First-principles data

the gas-phase dissociative electron attachment e⁻ + CH2FCF2 → CH2=CF2 + F⁻ (parent molecule: 1,1,2-trifluoroethyl radical) was studied in r2SCAN-D4//ωB97X-D3(BJ) (remark: not checked against measurements), where its thermodynamic threshold (T = 0 K) equals -1.12 eV.
the NH$_2$⁻ + CoF fragmentation channel in DEA to gaseous CoF(NH$_2$) was studied in B2GP-PLYP-D3(BJ)//ωB97X-D3(BJ) (remark: not checked against measurements; a ground state's spin is unsure), where its thermodynamic threshold (T = 0 K) equals 3.03 eV.
the gas-phase dissociative electron attachment e⁻ + VO(OiPr)3 → V(OiPr)3 + O⁻ was studied in B2GP-PLYP-D3(BJ)//ωB97X-D3(BJ) (remark: not checked against measurements), where its thermodynamic threshold (T = 0 K) equals 5.68 eV.
Within r2SCAN-D4//ωB97X-D3(BJ), the gas-phase dissociative ionization e⁻ + SiCp → Si + Cp⁺ + 2 e⁻ (remark: not checked against measurements) is found to have a thermodynamic threshold (T = 0 K) of 11.25 eV.
Within r2SCAN-D4//ωB97X-D3(BJ), the gas-phase dissociative ionization e⁻ + RuCpMe → RuCp⁺ + CH3 + 2 e⁻ (remark: not checked against measurements) is found to have a thermodynamic threshold (T = 0 K) of 8.64 eV.
Within PBE0-D3(BJ)//ωB97X-D3(BJ), the gas-phase dissociative electron attachment e⁻ + Cr(acac)2 → Cr(acac)⁻ + acac (acac: acetylacetonato) (remark: not checked against measurements) is found to have a thermodynamic threshold (T = 0 K) of 4.75 eV.
Within ωB97M-V//ωB97X-D3(BJ), the gas-phase dissociative electron attachment e⁻ + ZnI2 → ZnI⁻ + I (remark: not checked against measurements) is found to have a thermodynamic threshold (T = 0 K) of 0.79 eV.
Within ωB97M-V//ωB97X-D3(BJ), the gas-phase dissociative ionization e⁻ + phenol → OPh + H⁺ + 2 e⁻ is found to have a thermodynamic threshold (T = 0 K) of 17.12 eV.
Within r2SCAN-D4//ωB97X-D3(BJ), the gas-phase dissociative ionization e⁻ + ZnMe2(NH3) → ZnMe(NH3) + CH3⁺ + 2 e⁻ (remark: not checked against measurements) is found to have a thermodynamic threshold (T = 0 K) of 13.10 eV.
the gas-phase ion-pair dissociation e⁻ + RuH$_2$F → RuH$_2$⁺ (rearranged) + F⁻ + e⁻ was studied in ωB97M-V//ωB97X-D3(BJ) (remark: not checked against measurements; a species has a lower, rearranged form), where its thermodynamic threshold (T = 0 K) equals 8.18 eV.
Within r2SCAN-D4//ωB97X-D3(BJ), the gas-phase dissociative ionization e⁻ + SiHMe2 → SiHMe⁺ + CH3 + 2 e⁻ (remark: not checked against measurements) is found to have a thermodynamic threshold (T = 0 K) of 10.95 eV.
Within B2GP-PLYP-D3(BJ)//ωB97X-D3(BJ), electron-impact polar dissociation of YH gas to H⁻ + Y⁺ (remark: not checked against measurements; a ground state's spin is unsure) is found to have a thermodynamic threshold (T = 0 K) of 8.36 eV.
Within ωB97M-V//ωB97X-D3(BJ), the gas-phase dissociative ionization e⁻ + GeCl4(NHMe2) → GeCl4⁺ + HNMe2 + 2 e⁻ (remark: not checked against measurements) is found to have a thermodynamic threshold (T = 0 K) of 11.67 eV.
the gas-phase ion-pair formation e⁻ + AsMe2(NCO) → AsMe(NCO)⁺ + CH3⁻ + e⁻ was studied in CCSD(T)//ωB97X-D3(BJ) (remark: not checked against measurements), where its thermodynamic threshold (T = 0 K) equals 10.62 eV.
Within ωB97M-V//ωB97X-D3(BJ), the gas-phase dissociative ionization e⁻ + AlF3(C2H4) → AlF3⁺ + C2H4 + 2 e⁻ (remark: not checked against measurements) is found to have a thermodynamic threshold (T = 0 K) of 14.87 eV.
Within B2GP-PLYP-D3(BJ)//ωB97X-D3(BJ), the gas-phase dissociative electron attachment e⁻ + SiHEt3 → SiHEt2⁻ + C2H5 (remark: not checked against measurements) is found to have a thermodynamic threshold (T = 0 K) of 2.69 eV.
the gas-phase dissociative ionization e⁻ + MeCH=NH → CH3CHN⁺ (rearranged) + H + 2 e⁻ (parent molecule: ethanimine) was studied in CCSD(T)//ωB97X-D3(BJ), where its thermodynamic threshold (T = 0 K) equals 10.27 eV.
Within B2GP-PLYP-D3(BJ)//ωB97X-D3(BJ), the gas-phase electron-impact dissociative ionization CFClI + e⁻ → I⁺ + CFCl + 2e⁻ (remark: not checked against measurements) is found to have a thermodynamic threshold (T = 0 K) of 11.58 eV.
the gas-phase dissociative electron attachment e⁻ + GeH(OH) → Ge(OH) + H⁻ was studied in CCSD(T)//ωB97X-D3(BJ) (remark: not checked against measurements), where its thermodynamic threshold (T = 0 K) equals 2.16 eV.
Within PBE0-D3(BJ)//ωB97X-D3(BJ), the gas-phase dissociative ionization e⁻ + ScH2 → ScH + H⁺ + 2 e⁻ (remark: not checked against measurements; a ground state's spin is unsure) is found to have a thermodynamic threshold (T = 0 K) of 16.36 eV.
H atom elimination from SiH$_2$(AsH$_3$) upon gas-phase electron capture to leave the SiH(AsH$_3$)⁻ anion was studied in r2SCAN-D4//ωB97X-D3(BJ) (remark: not checked against measurements; a ground state's spin is unsure), where its thermodynamic threshold (T = 0 K) equals 2.36 eV.
the gas-phase dissociative ionization e⁻ + Ni(EtCp)F → NiF⁺ + EtCp + 2 e⁻ was studied in B2GP-PLYP-D3(BJ)//ωB97X-D3(BJ) (remark: not checked against measurements), where its thermodynamic threshold (T = 0 K) equals 12.74 eV.
the gas-phase dissociative ionization e⁻ + Mo(O)Et → MoO + C2H5⁺ + 2 e⁻ was studied in CCSD(T)//ωB97X-D3(BJ) (remark: not checked against measurements; some of this molecule's thresholds have a large triples correction), where its thermodynamic threshold (T = 0 K) equals 10.83 eV.
Within r2SCAN-D4//ωB97X-D3(BJ), fragmentation of a free CoBr molecule into atomic cobalt and the Br⁻ anion upon electron capture (remark: not checked against measurements; the double hybrid and the other functionals disagree) is found to have a thermodynamic threshold (T = 0 K) of 0.14 eV.